formula, symmetry, case, functional, remark, result
an adlayer of CH3 on N-terminated ε-TaN(10-11), -, 1.12 nm² cell, rev-vdW-DF2, -, work function (7.1 per nm²) 4.57 eV; mean Bader charge per adsorbate (7.1 per nm²) -0.48 e; work function (8.9 per nm²) 4.07 eV; mean Bader charge per adsorbate (8.9 per nm²) -0.33 e; work function (10.7 per nm²) 3.54 eV; mean Bader charge per adsorbate (10.7 per nm²) -0.24 e
copper, Fm-3m, "freestanding 1.24-nm-thick (111)-oriented thin film, 6-layer slab", RPBE on rescaled r2SCAN geometries, this method missed its lab check on elements' work functions, work function 4.58 eV
Rh(111) bearing a layer of Rh adatoms, -, supercell area of 1.01 nm², rev-vdW-DF2, lies above a mixture of thinner and denser layers in rev-vdW-DF2, work function (9.9 per nm²) 5.02 eV; mean Bader charge per adsorbate (9.9 per nm²) -0.04 e; work function (11.9 per nm²) 5.19 eV; mean Bader charge per adsorbate (11.9 per nm²) -0.04 e; work function (13.9 per nm²) 5.28 eV; mean Bader charge per adsorbate (13.9 per nm²) -0.04 e
"initially bare TiN(100), after replacing 2.8 N per nm² by 2 O each", -, 0.71 nm² supercell, RPBE//r2SCAN+rVV10, "a rebuilt layer, which a real surface needn't reach", work function 4.88 eV; change in work function from the unmodified surface 2.24 eV
pseudomorphic Fe on Nb(110), -, 3 monolayers, r2SCAN+rVV10, -, work function 4.12 eV; shortest distance from the first layer to substrate Nb 2.61 Å; Bader charge per atom of the first layer -0.22 e; magnitude of the top layer's Hirshfeld spin moment per atom 3.16 μB; top layer's d-band centre relative to the Fermi level -1.20 eV
layer of H adatoms on Si-terminated PtSi (011) (axes b < a < c), -, supercell area of 1.58 nm², rev-vdW-DF2, the surface itself rearranges, work function (23.4 per nm²) 4.50 eV; mean Bader charge per adsorbate (23.4 per nm²) -0.25 e
"one Pt adatom on free-standing graphene with an alternating N,O rim-substituted divacancy (4 substituted sites)", -, "adsorption configuration, supercell of 70 atoms excluding the adatom", r2SCAN+rVV10, -, work function (on the atom's side) 4.14 eV
NH2 adsorbate layer on the Si termination of ZrSi2(021) (axis convention c < a < b), -, supercell area of 0.92 nm², rev-vdW-DF2, the surface itself rearranges, work function (14.2 per nm²) 2.19 eV; mean Bader charge per adsorbate (14.2 per nm²) -0.78 e
clean RuAl(110) surface after uptake of 1.0 F atoms/nm², -, 1.00 nm² supercell, r2SCAN+rVV10, r2SCAN+rVV10's magnetism here may be an artefact; this method missed its lab check on level shifts, work function 4.97 eV; change in work function from the unmodified surface 0.13 eV
gold, Fm-3m, "isolated [110] nanowire with a diameter of 0.55 nm, made, 4 atoms per unit cell", PBEsol on rescaled r2SCAN geometries, this method missed its lab check on elements' work functions, work function 5.31 eV
coherent epitaxial Os film on Pd(100), -, 1 ML, r2SCAN+rVV10, the slab's magnetism may be an artefact, work function 5.68 eV; shortest distance from the first layer to substrate Pd 2.65 Å; Bader charge per atom of the first layer 0.08 e; magnitude of the top layer's Hirshfeld spin moment per atom 0.64 μB; top layer's d-band centre relative to the Fermi level -1.48 eV
nickel monosilicide, Pnma, "freestanding 0.67-nm-thick (010)-oriented thin film, 4 atomic layers thick, top surface covered by an ordered hydrogen overlayer at 3.5 atoms nm⁻²", DFT-r2SCAN, this method missed its lab check on elements' work functions, work function (mean of the top and bottom faces) 4.80 eV
elemental tantalum, Im-3m, "isolated [110] nanowire with a diameter of 0.44 nm, made, 4 atoms per unit cell", PBEsol on rescaled r2SCAN geometries, "this method missed its lab check on elements' work functions; run without spin, though it may be magnetic", work function 3.78 eV
"coherent Pt/ZrN(100) film-substrate system, with Pt strained to the bare substrate", -, 3 ML, r2SCAN+rVV10, -, work function 5.10 eV; shortest distance from the first layer to substrate N 2.06 Å; Bader charge per atom of the first layer -0.32 e; magnitude of the top layer's Hirshfeld spin moment per atom 0.00 μB; top layer's d-band centre relative to the Fermi level -2.52 eV
an adlayer of atomic O on Si-terminated TiSi(210) (axes b < c < a), -, 0.97 nm² cell, rev-vdW-DF2, the surface itself rearranges, work function (10.3 per nm²) 5.31 eV; mean Bader charge per adsorbate (10.3 per nm²) -1.42 e; work function (12.3 per nm²) 5.39 eV; mean Bader charge per adsorbate (12.3 per nm²) -1.45 e; work function (14.4 per nm²) 5.51 eV; mean Bader charge per adsorbate (14.4 per nm²) -1.41 e
rhodium aluminide, Pm-3m, "freestanding 0.63-nm-thick (110)-oriented thin film, 3 atomic layers thick, top surface covered by an ordered chlorine overlayer at 8 atoms nm⁻²", PBEsol on rescaled r2SCAN geometries, this method missed its lab check on elements' work functions, work function (mean of the top and bottom faces) 4.98 eV
an adlayer of CHC on Al-terminated Al3Ta(110), -, 1.4 nm² cell, rev-vdW-DF2, the surface itself rearranges; at best metastable in rev-vdW-DF2, work function (11.5 per nm²) 2.92 eV
N/CoSi(100) adlayer system with atomic N on the mixed Co/Si termination, -, supercell area of 1.17 nm², rev-vdW-DF2, "the surface itself rearranges; at best metastable in rev-vdW-DF2; may be far too high, as forms that rebuild the surface were set aside", work function (11.1 per nm²) 5.53 eV; mean Bader charge per adsorbate (11.1 per nm²) -1.86 e; work function (12.8 per nm²) 5.48 eV; mean Bader charge per adsorbate (12.8 per nm²) -1.83 e
Al(CH3) adsorbed on Al/Sc-terminated Al3Sc(111), -, supercell area of 1.16 nm², rev-vdW-DF2, -, work function (0.9 per nm²) 4.31 eV; mean Bader charge per adsorbate (0.9 per nm²) 0.42 e; work function (3.4 per nm²) 4.17 eV; mean Bader charge per adsorbate (3.4 per nm²) -0.05 e; work function (5.2 per nm²) 4.09 eV; work function (6.9 per nm²) 4.04 eV
"N,N'-dimethylacetamidinate on CoSi2(110) with mixed Co–Si termination", -, "1.21 nm² cell, Me-amd: N,N'-dimethylacetamidinate", rev-vdW-DF2, -, work function (0.8 per nm²) 3.92 eV; mean Bader charge per adsorbate (0.8 per nm²) -0.64 e; work function (1.6 per nm²) 3.16 eV; mean Bader charge per adsorbate (1.6 per nm²) -0.69 e; work function (2.5 per nm²) 2.68 eV; mean Bader charge per adsorbate (2.5 per nm²) -0.73 e
NH3 adlayer on the Ir(111) surface, -, supercell area of 1.03 nm², rev-vdW-DF2, -, work function (7.8 per nm²) 2.35 eV; mean Bader charge per adsorbate (7.8 per nm²) 0.02 e
pseudomorphic Mg on clean Ti-terminated TiN(111), -, 2 ML, r2SCAN+rVV10, the slab's magnetism may be an artefact, work function 4.09 eV; shortest distance from the first layer to substrate Ti 3.03 Å; magnitude of the top layer's Hirshfeld spin moment per atom 0.00 μB
AlF adlayer on the Ru(0001) surface, -, supercell area of 1.02 nm², rev-vdW-DF2, -, work function (13.8 per nm²) 5.18 eV; work function (14.7 per nm²) 4.64 eV; work function (15.7 per nm²) 4.24 eV; mean Bader charge per adsorbate (15.7 per nm²) 1.21 e
vanadium disilicide, P6_222, "freestanding 0.74-nm-thick (10-10)-oriented thin film, 11-layer slab, Si-terminated on both sides, outermost Si–Si interlayer spacing 0.64 Å before relaxation", DFT-r2SCAN, this method missed its lab check on elements' work functions, work function 4.40 eV